First-principles data

[HSE06] rhombohedral MgYSc₂Zn₄(10-10) slab [R-3m, no. 166], 6.8 Å film: vacuum work function = 3.43 eV
[r2SCAN] TiV2Ru [F-43m], (110) surface, 6.4 Å film: vacuum work function = 4.59 eV
[PBEsol] Zr3N [R-3c], (11-20) surface, 14.0 Å film: vacuum work function = 3.16 eV
[HSE06] Zr4NiZn3 [P4/mmm], (110) surface, 4.6 Å film: vacuum work function = 3.82 eV
[r2SCAN] YScSe2 [P-3m1], (10-10) surface, 9.9 Å film: vacuum work function = 3.45 eV
[HSE06] trigonal SrAu₂AgZn₂(10-10) slab [P-3m1, no. 164], 11.6 Å film: vacuum work function = 3.85 eV
[N12] monoclinic TaSn₃S₄Se₄ [Pm, no. 6], 2D form, 2 layers (remark: doubtful): vacuum work function = 5.21 eV
[HSE06] tetragonal ZrCo₂Ni₄(101) slab [I4/mmm, no. 139], 11.0 Å film (remark: doubtful): vacuum work function = 4.53 eV
[r2SCAN+D3(BJ)-ATM] tetragonal VCu₂(101) slab [I4/mmm, no. 139], 9.8 Å film: vacuum work function = 4.51 eV
[PBEsol] monoclinic Au₃InAl(100) slab [P2₁/m, no. 11], 10.8 Å film (remark: doubtful: the cells may differ in a second way, such as a distortion that only some of them made, so their differences needn't come from the stated change): vacuum work function = 4.43 eV
[r2SCAN+D3(BJ)-ATM] orthorhombic BaRu₂O₆(100) slab [Pbam, no. 55], 9.0 Å film: vacuum work function = 4.85 eV
[r2SCAN] hexagonal Ti₄C₂PSe(11-20) slab [P-6m2, no. 187], 4.8 Å film: vacuum work function = 4.23 eV
[BEEF-vdW] cubic Ti₃Cu₂O(001) slab [P4₁32, no. 213], 10.0 Å film: vacuum work function = 3.99 eV
[LDA] Zr2CrN3 [Immm], (001) surface, 9.3 Å film: vacuum work function = 3.34 eV
[HSEsol] tetragonal BaAgGa₃(100) slab [I4mm, no. 107], 9.0 Å film: vacuum work function = 3.39 eV
[HSE06] tetragonal PuRu₂Si₂(100) slab [I4/mmm, no. 139], 4.1 Å film: vacuum work function = 4.43 eV